DFT results

CrUSe$_3$ (No. 62) | DFT-HSE06 | calculated electronic band gap: 0.24 eV
Ag2Ga (Cmcm) | DFT-r2SCAN | Bader partial charge averaged over Ag sites: -0.10 e | Bader partial charge averaged over Ga sites: 0.21 e